DFT results

[DFT-r2SCAN] MoTa2Nb4 (No. 12): ⟨d⟩ from the Mo site to its 14 NNs = 3.011 Å